DFT results

Na3CoAu2Sn3 intermetallic in P-62m, No. 189 | r²SCAN+rVV10 (remark: the magnetic order is undecided) | magnetization M: 0.00 Bohr magnetons per atom